Computed values

Compound  Functional  Remark  Energy of the proposed path's top above the adsorbed reactant [eV]  Energy of the proposed path's top relative to the gas-phase reactant [eV]
cleavage of IrH(PF3)4* into IrH(PF3)3* and PF3* on IrSi(011) terminated by Si (axis convention b < a < c)  rev-vdW-DF2  this method missed its lab check; no saddle, as the path falls straight to the products  0.36  -0.59